Simulation summary

At the LDA level, TaWO4(010) surface in Cmmm, No. 65 (10.7 Å slab) shows a workfunction of 4.9 eV.
At the PBE level, wurtzite GeC(10-10) surface (H-terminated 8.4 Å slab) shows a computed lowest direct bandgap of 2.692 eV.
At the GLLB-SC level, ordered Sn0.5Ge0.5Bi2Te4 in C2/m, No. 12 shows a me* of 0.14 mₑ.
At the PBE level, 6R-CaSi2 shows an average DOS within approximately ±0.4 eV of the Fermi level of 0.182 states/eV per atom.
At the r2SCAN+SOC level, InGa3AsPSb2 in Cm shows a ΔHf of -0.3 eV per atom.
At the r2SCAN level, a neutral I interstitial in TlI in I4/mmm (under +1% of biaxial strain in the (001) plane, 32-atom cell, I-rich) (remark: doubtful: it includes the strain energy of another functional's geometry) shows a defect formation energy of 1.0 eV.
At the PBE0@PBE level, the (010) surface of Ga2AlP2As in Cm (3.9 Å film) shows a computed band gap of 3.3 eV.
According to PBE+D3(BJ), a neutral F interstitial in SiSe2 in Ibam (36-atom cell) has a maximum host-atom displacement of 0.645 Å.